Hf3 Ni2 Si3 in Cmcm; DFT (r2SCAN); density: 10.16 g/cm^3; energy relative to the most stable decomposition products: -1 meV per atom; energy of cohesion: 6.20 eV/atom; density of states at the Fermi energy: 0.40 per eV per atom [lab value: density 9.97 g/cm³ (orthorhombic, X-ray density, X-ray diffraction)]
Cu2 Ga2 Se5 Ta1 in P1̄; r2SCAN+rVV10; density: 6.59 g/cm^3; energy relative to the most stable decomposition products: 89 meV per atom; energy of cohesion: 4.17 eV/atom; density of states at the Fermi energy: 0.19 per eV per atom
La1 Nb1 S6 Sc2 in Cmcm, spin polarization neglected; r2SCAN+rVV10; E_f: -2.03 eV/atom
Cu1 Pt1 Se2 in C2/m; r2SCAN+rVV10; magnetic moment per atom: 0.00 μB/atom
Lu1 Mg1 O6 Sn1 Y1 in P2₁; DFT (r2SCAN); atomic volume: 11.8 Å^3/atom
O6 Sc1 Y3 in R3; diffusion Monte Carlo on cohesion (with LDA's fixed nodes); diffusion Monte Carlo cohesive energy: 7.21 eV/atom
Sn3Si3Bi in P-3; DFT (r2SCAN); E_f: 0.10 eV/atom
ordered MgMnGe₀.₅Si₀.₅ in P4mm; DFT (r2SCAN); calculated band-gap energy: 0.00 eV
K1 Sb1 in P2₁/c, (001) facet; r2SCAN+rVV10; surface formation energy: 0.27 J m⁻²
rubidium metaphosphate (RbPO₃) in Cmcm; DFT (r2SCAN); shear modulus: 11 GPa; Young's modulus: 28 GPa
CaY2NiO5 in P21/c; r2SCAN+U; calculated direct gap E_g^dir: 2.99 eV
Hg4 O4 Si1 in P4₂/mmc; r2SCAN+rVV10; atomic volume: 19.1 Å^3/atom